Relaxed structures from a DFT study of these cases:
- the reaction Ge(HCOO)3* + HCOOH(g) → Ge(HCOO)4* + H* (on O) at a top Ge atom (originally bonded to 5 O) on bare rutile GeO2(110)
- the reaction Ge(HCOO)4* + 4 H* (on O) → Ge vacancy holding 4 H + Ge(HCOO)4(g) at a top Ge atom (originally bonded to 5 O) on bare rutile GeO2(110)
- the reaction Ge* + 4 HCOOH(g) → Ge vacancy holding 4 H + Ge(HCOO)4(g) at a top Ge atom (originally bonded to 5 O) on bare rutile GeO2(110)
- the etch reaction GeO2(s) + 4 HCOOH(g) → Ge(HCOO)4(g) + 2 H2O(g) of bulk GeO2 (P42/mnm)
- a top Ge atom (originally bonded to 5 O) carrying 3 HCOO (the surface has 3 H on its O atoms) on bare rutile GeO2(110)
- a top Ge atom (originally bonded to 5 O) carrying 4 HCOO (the surface has 4 H on its O atoms) on bare rutile GeO2(110)

They can include metastable forms and reference structures, such as a clean host or a free molecule. Learned potentials proposed many of the starting structures, and made any amorphous part.

A slab (C4Ge64H8O136), relaxed in r2SCAN+rVV10 with the first 96 atoms held:
212
Lattice="13.0533 0 0 -5.9274 10.9367 0 0 0 32.5" pbc="T T F"
O 6.525 0 6
O 9.047 1.367 6
O 11.57 2.734 6
O 1.039 4.101 6
O 3.561 5.469 6
O 6.084 6.836 6
O 8.606 8.203 6
O -1.925 9.57 6
Ge 7.786 0.684 7.066
Ge 10.309 2.051 7.066
Ge -0.222 3.418 7.066
Ge 2.3 4.785 7.066
Ge 4.822 6.152 7.066
Ge 7.345 7.519 7.066
Ge -3.186 8.886 7.066
Ge -0.664 10.253 7.066
O 11.24 0.332 7.162
O 4.332 1.034 7.163
O 0.709 1.699 7.162
O 6.855 2.402 7.163
O 3.231 3.066 7.162
O 9.377 3.769 7.163
O 5.753 4.434 7.162
O -1.154 5.136 7.163
O 8.276 5.801 7.162
O 1.369 6.503 7.163
O -2.255 7.168 7.162
O 3.891 7.87 7.163
O 0.267 8.535 7.162
O 6.414 9.237 7.163
O 2.79 9.902 7.162
O -4.117 10.604 7.163
Ge 13.052 0 7.459
Ge 2.521 1.367 7.459
Ge 5.043 2.734 7.459
Ge 7.566 4.101 7.459
Ge 10.088 5.468 7.459
Ge -0.443 6.835 7.459
Ge 2.079 8.203 7.459
Ge 4.602 9.57 7.459
O 6.525 0 8.44
O 9.047 1.367 8.44
O 11.569 2.734 8.44
O 1.038 4.101 8.44
O 3.561 5.468 8.44
O 6.083 6.835 8.44
O 8.606 8.202 8.44
O -1.925 9.569 8.44
O 13.051 0 9.256
O 2.52 1.367 9.256
O 5.043 2.734 9.256
O 7.565 4.101 9.256
O 10.087 5.468 9.256
O -0.444 6.836 9.256
O 2.079 8.203 9.256
O 4.601 9.57 9.256
Ge 6.524 0 10.282
Ge 9.046 1.367 10.282
Ge 11.569 2.734 10.282
Ge 1.038 4.101 10.282
Ge 3.56 5.468 10.282
Ge 6.083 6.835 10.282
Ge 8.605 8.202 10.282
Ge -1.926 9.569 10.282
O 4.682 0.388 10.39
O 10.889 0.978 10.391
O 7.204 1.756 10.39
O 0.358 2.345 10.391
O 9.727 3.123 10.39
O 2.88 3.713 10.391
O -0.804 4.49 10.39
O 5.403 5.08 10.391
O 1.718 5.857 10.39
O 7.925 6.447 10.391
O 4.241 7.224 10.39
O -2.606 7.814 10.391
O 6.763 8.591 10.39
O -0.083 9.181 10.391
O -3.768 9.958 10.39
O 2.439 10.548 10.391
Ge 1.259 0.683 10.512
Ge 3.781 2.051 10.512
Ge 6.304 3.418 10.512
Ge 8.826 4.785 10.512
Ge -1.705 6.152 10.512
Ge 0.818 7.519 10.512
Ge 3.34 8.886 10.512
Ge 5.862 10.253 10.512
O 13.051 0 11.677
O 2.52 1.367 11.677
O 5.043 2.734 11.677
O 7.565 4.101 11.677
O 10.087 5.468 11.677
O -0.444 6.835 11.677
O 2.079 8.202 11.677
O 4.601 9.569 11.677
O 6.071 6.831 12.221
O -1.948 9.572 12.243
O 6.535 0.008 12.251
O 9.05 1.373 12.279
O 11.562 2.727 12.256
O 1.062 4.108 12.253
O 3.581 5.483 12.277
O 8.57 8.198 12.266
Ge -0.216 3.429 13.389
Ge -3.216 8.868 13.411
Ge -0.669 10.247 13.386
Ge 7.802 0.697 13.459
O 4.363 0.978 13.538
O 0.684 1.757 13.522
Ge 10.294 2.053 13.468
O 3.219 3.11 13.545
O 9.413 3.714 13.548
Ge 2.337 4.807 13.451
O -1.123 5.085 13.537
O 8.256 5.844 13.544
Ge 4.853 6.155 13.499
O 1.387 6.453 13.536
O -2.291 7.218 13.535
Ge 7.282 7.49 13.473
O 0.22 8.59 13.497
O 2.761 9.971 13.544
O -4.092 10.558 13.542
Ge 0.001 0.013 13.61
O 11.21 0.395 13.563
Ge 2.524 1.371 13.591
O 6.885 2.341 13.565
Ge 5.049 2.728 13.636
Ge 7.57 4.108 13.64
O 5.733 4.452 13.564
Ge 10.084 5.469 13.65
Ge -0.451 6.836 13.623
O 3.898 7.845 13.556
Ge 2.066 8.205 13.587
O 6.431 9.221 13.568
Ge 4.597 9.576 13.608
O -1.457 2.746 14.664
O 1.05 4.084 14.66
O 3.563 5.439 14.723
O 6.062 6.851 14.668
O 8.602 8.203 14.676
O -1.93 9.567 14.658
O 0.576 10.925 14.652
O 9.047 1.374 14.759
O 2.527 1.392 15.447
O 1.98 8.241 15.417
O 0.041 0.062 15.495
O 5.053 2.681 15.542
O 7.612 4.095 15.488
O -2.942 5.456 15.511
O -0.475 6.854 15.476
O 4.585 9.606 15.508
H 5.036 7.287 15.909
Ge 6.506 0.009 16.426
Ge -1.448 2.715 16.448
Ge 1.066 4.12 16.446
Ge -1.941 9.564 16.45
O 4.221 7.256 16.493
Ge 8.527 8.258 16.47
Ge 3.656 5.487 16.633
O 10.951 0.975 16.685
Ge 9.065 1.346 16.673
O 1.746 5.804 16.705
Ge 3.263 8.849 16.651
O -3.729 9.966 16.735
Ge 5.925 10.213 16.699
O 2.385 10.542 16.686
O 4.697 0.351 16.754
Ge 1.324 0.729 16.769
O 7.196 1.678 16.796
Ge 3.751 2.043 16.765
O 0.36 2.387 16.762
O 9.828 3.044 16.787
Ge 6.329 3.537 16.76
O 2.847 3.745 16.819
O -0.741 4.422 16.766
O 5.344 5.032 16.827
H 7.042 6.449 16.754
Ge 0.779 7.486 16.781
O -2.677 7.899 16.788
O 6.847 8.676 16.803
O -0.135 9.25 16.776
Ge 8.882 4.769 16.882
Ge -1.719 6.16 16.867
O 8.012 6.523 16.856
O 2.077 8.182 17.833
O 2.543 1.371 17.911
O 7.603 4.055 17.922
O -0.439 6.841 17.923
O 4.57 9.502 17.936
O 0.001 0.094 17.962
O 5.069 2.644 18.012
O -2.917 5.436 17.97
O 9.285 1.068 18.62
H 4.722 3.297 18.635
O 3.71 6.001 18.637
H -5.603 10.348 18.622
C 8.544 0.354 19.341
C 2.989 6.723 19.354
O 7.942 9 19.398
H 7.486 0.632 19.468
H 1.957 6.439 19.586
C 7.274 7.999 19.628
Ge 4.568 9.121 19.717
H 7.759 7.02 19.752
O 5.986 7.907 19.752
O 3.402 7.732 20.048
O 2.977 10.269 19.986
O 5.671 10.701 20.299
C 5.482 10.36 21.502
O 4.778 9.339 21.715
H 11.844 0 22.32

A slab (C4Ge64H8O136), relaxed in r2SCAN+rVV10 with the first 96 atoms held:
212
Lattice="13.0533 0 0 -5.9274 10.9367 0 0 0 32.5" pbc="T T F"
O 6.525 0 6
O 9.047 1.367 6
O 11.57 2.734 6
O 1.039 4.101 6
O 3.561 5.469 6
O 6.084 6.836 6
O 8.606 8.203 6
O -1.925 9.57 6
Ge 7.786 0.684 7.066
Ge 10.309 2.051 7.066
Ge -0.222 3.418 7.066
Ge 2.3 4.785 7.066
Ge 4.822 6.152 7.066
Ge 7.345 7.519 7.066
Ge -3.186 8.886 7.066
Ge -0.664 10.253 7.066
O 11.24 0.332 7.162
O 4.332 1.034 7.163
O 0.709 1.699 7.162
O 6.855 2.402 7.163
O 3.231 3.066 7.162
O 9.377 3.769 7.163
O 5.753 4.434 7.162
O -1.154 5.136 7.163
O 8.276 5.801 7.162
O 1.369 6.503 7.163
O -2.255 7.168 7.162
O 3.891 7.87 7.163
O 0.267 8.535 7.162
O 6.414 9.237 7.163
O 2.79 9.902 7.162
O -4.117 10.604 7.163
Ge 13.052 0 7.459
Ge 2.521 1.367 7.459
Ge 5.043 2.734 7.459
Ge 7.566 4.101 7.459
Ge 10.088 5.468 7.459
Ge -0.443 6.835 7.459
Ge 2.079 8.203 7.459
Ge 4.602 9.57 7.459
O 6.525 0 8.44
O 9.047 1.367 8.44
O 11.569 2.734 8.44
O 1.038 4.101 8.44
O 3.561 5.468 8.44
O 6.083 6.835 8.44
O 8.606 8.202 8.44
O -1.925 9.569 8.44
O 13.051 0 9.256
O 2.52 1.367 9.256
O 5.043 2.734 9.256
O 7.565 4.101 9.256
O 10.087 5.468 9.256
O -0.444 6.836 9.256
O 2.079 8.203 9.256
O 4.601 9.57 9.256
Ge 6.524 0 10.282
Ge 9.046 1.367 10.282
Ge 11.569 2.734 10.282
Ge 1.038 4.101 10.282
Ge 3.56 5.468 10.282
Ge 6.083 6.835 10.282
Ge 8.605 8.202 10.282
Ge -1.926 9.569 10.282
O 4.682 0.388 10.39
O 10.889 0.978 10.391
O 7.204 1.756 10.39
O 0.358 2.345 10.391
O 9.727 3.123 10.39
O 2.88 3.713 10.391
O -0.804 4.49 10.39
O 5.403 5.08 10.391
O 1.718 5.857 10.39
O 7.925 6.447 10.391
O 4.241 7.224 10.39
O -2.606 7.814 10.391
O 6.763 8.591 10.39
O -0.083 9.181 10.391
O -3.768 9.958 10.39
O 2.439 10.548 10.391
Ge 1.259 0.683 10.512
Ge 3.781 2.051 10.512
Ge 6.304 3.418 10.512
Ge 8.826 4.785 10.512
Ge -1.705 6.152 10.512
Ge 0.818 7.519 10.512
Ge 3.34 8.886 10.512
Ge 5.862 10.253 10.512
O 13.051 0 11.677
O 2.52 1.367 11.677
O 5.043 2.734 11.677
O 7.565 4.101 11.677
O 10.087 5.468 11.677
O -0.444 6.835 11.677
O 2.079 8.202 11.677
O 4.601 9.569 11.677
O 11.559 2.73 12.249
O 1.06 4.106 12.245
O -1.947 9.566 12.249
O 6.533 0.011 12.255
O 9.041 1.371 12.272
O 3.571 5.469 12.255
O 6.084 6.835 12.274
O 8.596 8.196 12.266
Ge 10.296 2.047 13.447
Ge -0.214 3.425 13.387
Ge 2.319 4.801 13.448
Ge -0.672 10.246 13.39
O 11.204 0.387 13.538
Ge 7.797 0.685 13.458
O 4.355 0.978 13.519
O 0.678 1.759 13.504
O 3.212 3.113 13.542
O 9.411 3.714 13.536
O -1.113 5.085 13.52
Ge 4.812 6.15 13.461
O 1.39 6.453 13.525
O -2.279 7.219 13.535
Ge 7.36 7.512 13.476
O 0.228 8.592 13.507
Ge -3.211 8.873 13.458
O 2.76 9.961 13.537
O -4.095 10.555 13.526
Ge 0 0.002 13.602
Ge 2.513 1.367 13.603
O 6.884 2.348 13.56
Ge 5.038 2.721 13.612
Ge 7.58 4.092 13.619
O 5.736 4.462 13.579
Ge -2.951 5.471 13.626
O 8.257 5.834 13.558
Ge -0.443 6.84 13.646
O 3.918 7.834 13.555
Ge 2.068 8.201 13.609
O 6.428 9.186 13.566
Ge 4.596 9.573 13.626
O 6.5 0.011 14.667
O 9.038 1.386 14.737
O -1.474 2.752 14.653
O 1.04 4.09 14.656
O 3.555 5.466 14.692
O 6.077 6.825 14.688
O -4.441 8.197 14.719
O -1.916 9.579 14.658
O 0 0.066 15.44
H 6.302 6.229 15.447
O 1.997 8.23 15.434
O 2.495 1.365 15.45
O 5.038 2.624 15.497
O 7.626 4.077 15.507
O -2.896 5.453 15.466
O -0.442 6.846 15.497
O 4.557 9.636 15.506
Ge -1.477 2.782 16.435
Ge 1.079 4.116 16.452
Ge -1.95 9.572 16.452
Ge 0.586 10.932 16.458
Ge 9.047 1.366 16.621
O 5.405 5.025 16.612
Ge 3.679 5.532 16.6
H 6.137 7.901 16.588
O 6.758 8.658 16.638
O 10.906 1.046 16.686
Ge 3.694 2.021 16.748
Ge 6.264 3.474 16.652
O 2.867 3.735 16.742
O 1.757 5.792 16.729
O 7.943 6.488 16.728
O 4.228 7.24 16.656
Ge 8.575 8.136 16.659
Ge 3.279 8.768 16.698
O -3.751 9.926 16.651
Ge 5.885 10.315 16.676
O 2.381 10.596 16.695
O 4.693 0.365 16.781
Ge 1.257 0.672 16.82
O 7.183 1.738 16.823
O 0.332 2.407 16.76
O 9.771 3.095 16.796
O -0.744 4.451 16.759
Ge 8.873 4.951 16.759
O -2.602 7.887 16.777
O -0.144 9.256 16.769
Ge -1.674 6.182 16.878
Ge 0.81 7.486 16.861
O 2.508 1.351 17.913
O -2.921 5.444 17.936
O 2.042 8.257 17.891
O 4.547 9.585 17.902
O 7.089 10.935 17.882
O 5.023 2.726 17.973
O 7.546 4.129 17.956
O -0.424 6.833 17.965
H 7.932 3.432 18.505
H 4.632 3.452 18.489
H 5.556 6.547 18.6
O 9.248 1.113 18.733
O 3.761 5.574 18.684
O -4.51 8.53 18.686
C 4.52 6.542 18.957
C 10.331 1.206 19.351
C 7.685 9.091 19.387
H 10.806 2.193 19.481
O 6.474 8.656 19.483
O 4.12 7.501 19.698
Ge 4.743 9.291 19.663
O 10.984 0.264 19.911
H -5.064 9.905 20.049
O 2.936 9.667 20.482
O 4.703 9.21 21.644
C 3.462 9.48 21.608
H 2.88 9.549 22.527

A slab (C4Ge64H8O136), relaxed in r2SCAN+rVV10 with the first 96 atoms held:
212
Lattice="13.0533 0 0 -5.9274 10.9367 0 0 0 32.5" pbc="T T F"
O 6.525 0 6
O 9.047 1.367 6
O 11.57 2.734 6
O 1.039 4.101 6
O 3.561 5.469 6
O 6.084 6.836 6
O 8.606 8.203 6
O -1.925 9.57 6
Ge 7.786 0.684 7.066
Ge 10.309 2.051 7.066
Ge -0.222 3.418 7.066
Ge 2.3 4.785 7.066
Ge 4.822 6.152 7.066
Ge 7.345 7.519 7.066
Ge -3.186 8.886 7.066
Ge -0.664 10.253 7.066
O 11.24 0.332 7.162
O 4.332 1.034 7.163
O 0.709 1.699 7.162
O 6.855 2.402 7.163
O 3.231 3.066 7.162
O 9.377 3.769 7.163
O 5.753 4.434 7.162
O -1.154 5.136 7.163
O 8.276 5.801 7.162
O 1.369 6.503 7.163
O -2.255 7.168 7.162
O 3.891 7.87 7.163
O 0.267 8.535 7.162
O 6.414 9.237 7.163
O 2.79 9.902 7.162
O -4.117 10.604 7.163
Ge 13.052 0 7.459
Ge 2.521 1.367 7.459
Ge 5.043 2.734 7.459
Ge 7.566 4.101 7.459
Ge 10.088 5.468 7.459
Ge -0.443 6.835 7.459
Ge 2.079 8.203 7.459
Ge 4.602 9.57 7.459
O 6.525 0 8.44
O 9.047 1.367 8.44
O 11.569 2.734 8.44
O 1.038 4.101 8.44
O 3.561 5.468 8.44
O 6.083 6.835 8.44
O 8.606 8.202 8.44
O -1.925 9.569 8.44
O 13.051 0 9.256
O 2.52 1.367 9.256
O 5.043 2.734 9.256
O 7.565 4.101 9.256
O 10.087 5.468 9.256
O -0.444 6.836 9.256
O 2.079 8.203 9.256
O 4.601 9.57 9.256
Ge 6.524 0 10.282
Ge 9.046 1.367 10.282
Ge 11.569 2.734 10.282
Ge 1.038 4.101 10.282
Ge 3.56 5.468 10.282
Ge 6.083 6.835 10.282
Ge 8.605 8.202 10.282
Ge -1.926 9.569 10.282
O 4.682 0.388 10.39
O 10.889 0.978 10.391
O 7.204 1.756 10.39
O 0.358 2.345 10.391
O 9.727 3.123 10.39
O 2.88 3.713 10.391
O -0.804 4.49 10.39
O 5.403 5.08 10.391
O 1.718 5.857 10.39
O 7.925 6.447 10.391
O 4.241 7.224 10.39
O -2.606 7.814 10.391
O 6.763 8.591 10.39
O -0.083 9.181 10.391
O -3.768 9.958 10.39
O 2.439 10.548 10.391
Ge 1.259 0.683 10.512
Ge 3.781 2.051 10.512
Ge 6.304 3.418 10.512
Ge 8.826 4.785 10.512
Ge -1.705 6.152 10.512
Ge 0.818 7.519 10.512
Ge 3.34 8.886 10.512
Ge 5.862 10.253 10.512
O 13.051 0 11.677
O 2.52 1.367 11.677
O 5.043 2.734 11.677
O 7.565 4.101 11.677
O 10.087 5.468 11.677
O -0.444 6.835 11.677
O 2.079 8.202 11.677
O 4.601 9.569 11.677
O 11.556 2.737 12.243
O 1.055 4.11 12.243
O -1.926 9.576 12.249
O 6.535 0.006 12.279
O 9.027 1.369 12.274
O 3.568 5.478 12.264
O 6.077 6.825 12.273
O 8.595 8.196 12.252
Ge 10.286 2.049 13.436
Ge -0.214 3.419 13.386
Ge 2.326 4.792 13.449
Ge -3.198 8.886 13.412
Ge -0.654 10.261 13.443
O 11.21 0.392 13.541
Ge 7.781 0.684 13.505
O 4.355 0.98 13.534
O 0.682 1.758 13.507
O 3.208 3.107 13.535
O 9.402 3.727 13.538
O -1.116 5.09 13.527
O 8.247 5.85 13.541
Ge 4.809 6.151 13.488
O 1.388 6.451 13.536
O -2.275 7.22 13.532
Ge 7.332 7.52 13.452
O 0.221 8.579 13.516
O 2.77 9.962 13.543
O -4.095 10.552 13.521
Ge 0 0.011 13.627
Ge 2.516 1.362 13.612
O 6.874 2.357 13.578
Ge 5.036 2.725 13.619
Ge 7.565 4.109 13.638
O 5.728 4.469 13.573
Ge -2.966 5.474 13.595
Ge -0.443 6.834 13.611
O 3.917 7.836 13.557
Ge 2.072 8.208 13.574
O 6.435 9.197 13.561
Ge 4.602 9.584 13.639
O -1.47 2.754 14.641
O 1.045 4.086 14.649
O 9.05 1.401 14.719
O 3.564 5.433 14.708
O 6.1 6.802 14.688
O -4.439 8.191 14.674
O -1.945 9.567 14.653
O 0.573 10.927 14.734
O -2.928 5.477 15.438
O 2.004 8.246 15.388
O 0.025 0.06 15.467
O 2.492 1.35 15.464
O 5.005 2.666 15.504
O 7.598 4.111 15.516
O -0.447 6.824 15.516
H 5.813 7.207 15.548
O 4.614 9.623 15.525
Ge -1.475 2.754 16.427
Ge 1.078 4.109 16.441
Ge -1.964 9.556 16.44
O 4.194 7.237 16.539
Ge 8.473 8.15 16.502
Ge 9.044 1.393 16.602
Ge 3.67 5.535 16.629
O 2.436 10.593 16.607
Ge 0.616 10.903 16.64
O 10.905 1.05 16.71
O 7.191 1.758 16.741
O 9.771 3.133 16.719
Ge 6.259 3.459 16.665
O -0.746 4.47 16.721
O 1.718 5.811 16.705
Ge 0.867 7.52 16.699
Ge 3.318 8.81 16.655
O -0.165 9.175 16.731
O 4.684 0.318 16.752
Ge 3.699 1.994 16.75
O 0.333 2.425 16.764
O 2.846 3.75 16.792
Ge 8.878 4.913 16.779
Ge -1.738 6.144 16.753
O -2.589 7.859 16.799
O 6.793 8.623 16.758
O -3.751 9.879 16.772
Ge 5.976 10.22 16.764
Ge 1.243 0.668 16.875
O 5.339 4.973 16.874
O 8.032 6.497 16.887
O 2.03 8.262 17.818
O 2.515 1.354 17.928
O -2.855 5.404 17.927
O 13.004 0.071 17.951
O 5.036 2.609 17.983
O 7.559 4.128 17.974
O -0.382 6.772 17.97
O 4.504 9.577 17.963
H 7.127 4.923 18.329
H 4.649 3.305 18.534
O 9.069 1.275 18.589
H 5.163 7.031 18.623
H -0.709 7.389 18.634
O 0.666 10.778 18.676
O 3.537 5.81 18.763
C 4.174 6.839 19.058
C 10.09 1.395 19.301
H 10.593 2.369 19.397
Ge 4.152 9.542 19.723
C 1.2 10.419 19.734
O 3.699 7.715 19.876
O 10.591 0.459 19.987
O 2.36 9.972 20.012
O 6.035 9.113 20.302
H 0.567 10.498 20.63
C 5.652 9.203 21.5
O 4.437 9.477 21.71
H 6.345 9.045 22.327

A slab (C4Ge64H8O136), relaxed in r2SCAN+rVV10 with the first 96 atoms held:
212
Lattice="13.0533 0 0 -5.9274 10.9367 0 0 0 32.5" pbc="T T F"
O 6.525 0 6
O 9.047 1.367 6
O 11.57 2.734 6
O 1.039 4.101 6
O 3.561 5.469 6
O 6.084 6.836 6
O 8.606 8.203 6
O -1.925 9.57 6
Ge 7.786 0.684 7.066
Ge 10.309 2.051 7.066
Ge -0.222 3.418 7.066
Ge 2.3 4.785 7.066
Ge 4.822 6.152 7.066
Ge 7.345 7.519 7.066
Ge -3.186 8.886 7.066
Ge -0.664 10.253 7.066
O 11.24 0.332 7.162
O 4.332 1.034 7.163
O 0.709 1.699 7.162
O 6.855 2.402 7.163
O 3.231 3.066 7.162
O 9.377 3.769 7.163
O 5.753 4.434 7.162
O -1.154 5.136 7.163
O 8.276 5.801 7.162
O 1.369 6.503 7.163
O -2.255 7.168 7.162
O 3.891 7.87 7.163
O 0.267 8.535 7.162
O 6.414 9.237 7.163
O 2.79 9.902 7.162
O -4.117 10.604 7.163
Ge 13.052 0 7.459
Ge 2.521 1.367 7.459
Ge 5.043 2.734 7.459
Ge 7.566 4.101 7.459
Ge 10.088 5.468 7.459
Ge -0.443 6.835 7.459
Ge 2.079 8.203 7.459
Ge 4.602 9.57 7.459
O 6.525 0 8.44
O 9.047 1.367 8.44
O 11.569 2.734 8.44
O 1.038 4.101 8.44
O 3.561 5.468 8.44
O 6.083 6.835 8.44
O 8.606 8.202 8.44
O -1.925 9.569 8.44
O 13.051 0 9.256
O 2.52 1.367 9.256
O 5.043 2.734 9.256
O 7.565 4.101 9.256
O 10.087 5.468 9.256
O -0.444 6.836 9.256
O 2.079 8.203 9.256
O 4.601 9.57 9.256
Ge 6.524 0 10.282
Ge 9.046 1.367 10.282
Ge 11.569 2.734 10.282
Ge 1.038 4.101 10.282
Ge 3.56 5.468 10.282
Ge 6.083 6.835 10.282
Ge 8.605 8.202 10.282
Ge -1.926 9.569 10.282
O 4.682 0.388 10.39
O 10.889 0.978 10.391
O 7.204 1.756 10.39
O 0.358 2.345 10.391
O 9.727 3.123 10.39
O 2.88 3.713 10.391
O -0.804 4.49 10.39
O 5.403 5.08 10.391
O 1.718 5.857 10.39
O 7.925 6.447 10.391
O 4.241 7.224 10.39
O -2.606 7.814 10.391
O 6.763 8.591 10.39
O -0.083 9.181 10.391
O -3.768 9.958 10.39
O 2.439 10.548 10.391
Ge 1.259 0.683 10.512
Ge 3.781 2.051 10.512
Ge 6.304 3.418 10.512
Ge 8.826 4.785 10.512
Ge -1.705 6.152 10.512
Ge 0.818 7.519 10.512
Ge 3.34 8.886 10.512
Ge 5.862 10.253 10.512
O 13.051 0 11.677
O 2.52 1.367 11.677
O 5.043 2.734 11.677
O 7.565 4.101 11.677
O 10.087 5.468 11.677
O -0.444 6.835 11.677
O 2.079 8.202 11.677
O 4.601 9.569 11.677
O 6.076 6.834 12.22
O -1.951 9.572 12.245
O 6.532 0.009 12.251
O 9.05 1.375 12.28
O 11.561 2.727 12.257
O 1.061 4.107 12.253
O 3.577 5.48 12.278
O 8.569 8.198 12.269
Ge -0.22 3.427 13.39
Ge 2.33 4.804 13.449
Ge -3.221 8.864 13.423
Ge -0.674 10.245 13.385
Ge 7.804 0.696 13.456
O 4.366 0.983 13.543
O 0.687 1.758 13.518
Ge 10.294 2.055 13.473
O 3.222 3.113 13.548
O 9.413 3.715 13.549
O -1.121 5.084 13.539
Ge 4.853 6.158 13.475
O 1.39 6.452 13.537
O -2.29 7.217 13.535
Ge 7.286 7.492 13.491
O 3.894 7.844 13.549
O 0.221 8.59 13.496
O 2.759 9.971 13.539
O -4.091 10.559 13.544
Ge 0.002 0.014 13.614
O 11.21 0.396 13.56
Ge 2.524 1.371 13.591
O 6.883 2.339 13.564
Ge 5.052 2.732 13.622
Ge 7.571 4.108 13.64
O 5.73 4.454 13.555
O 8.252 5.841 13.553
Ge -0.452 6.835 13.624
Ge 2.064 8.207 13.582
O 6.429 9.221 13.57
Ge 4.597 9.578 13.604
Ge 10.083 5.47 13.667
O 0.576 10.925 14.65
O -1.455 2.744 14.669
O 1.055 4.078 14.659
O 3.566 5.434 14.727
O 6.035 6.848 14.663
O 8.594 8.198 14.685
O -1.93 9.57 14.66
O 9.046 1.37 14.761
O 2.534 1.398 15.449
O 1.986 8.242 15.415
O 0.046 0.077 15.491
O 5.065 2.708 15.549
O 7.607 4.08 15.483
O -2.933 5.46 15.52
O -0.47 6.859 15.473
O 4.578 9.615 15.499
H 5.04 7.293 15.819
Ge 1.057 4.1 16.444
Ge 0.579 10.917 16.42
Ge -1.464 2.731 16.459
O 4.25 7.255 16.463
Ge 8.48 8.137 16.498
Ge -1.972 9.555 16.455
Ge 3.574 5.537 16.607
Ge 3.273 8.857 16.641
O 10.963 0.964 16.688
Ge 9.097 1.345 16.676
Ge 6.42 3.41 16.736
O 1.716 5.806 16.685
O -3.744 9.941 16.747
Ge 5.939 10.216 16.69
O 2.384 10.541 16.689
O 4.704 0.353 16.751
Ge 1.337 0.705 16.774
O 7.206 1.656 16.797
Ge 3.758 2.043 16.759
O 0.363 2.384 16.767
O 9.824 3.042 16.802
O 2.873 3.773 16.813
O -0.734 4.426 16.762
O 5.354 5.015 16.808
Ge 0.764 7.501 16.771
O -2.653 7.889 16.786
O 6.826 8.689 16.793
O -0.14 9.247 16.781
Ge 8.829 4.919 16.925
Ge -1.718 6.169 16.88
O 7.962 6.508 16.902
H 5.965 5.769 16.96
O 2.094 8.161 17.819
O 2.554 1.387 17.908
O 7.589 4.051 17.926
O -0.422 6.839 17.928
O 4.561 9.497 17.928
O 0.01 0.1 17.969
O 5.095 2.664 17.991
O -2.878 5.415 18
O 9.283 1.043 18.631
H 4.779 3.314 18.632
O 3.715 5.989 18.562
H -5.596 10.344 18.617
C 8.547 0.32 19.345
C 2.981 6.716 19.285
O 7.934 8.986 19.405
H 7.488 0.592 19.478
H 1.949 6.423 19.496
C 7.273 7.974 19.595
H 7.762 6.994 19.694
O 5.982 7.871 19.706
Ge 4.578 9.094 19.699
O 3.41 7.685 20.011
O 2.981 10.229 19.983
O 5.672 10.664 20.307
C 5.484 10.303 21.504
O 4.782 9.275 21.7
H 5.915 10.866 22.333
